Computed values

Mg3O2Se(11-20) surface [P-3m1], t_film = 8.3 Å
functional: GGA-PBE
work function Φ: 4.10 eV

CoPtAl2(010) surface [Pmc2_1], t_film = 20.6 Å
functional: LDA
work function Φ: 5.08 eV

HfNb3N4(100) surface [Imm2], t_film = 4.5 Å
functional: GGA-PBE
work function Φ: 3.88 eV

NiTi2(111) surface [Fm-3m], t_film = 13.3 Å
functional: GGA-PBEsol
work function Φ: 3.01 eV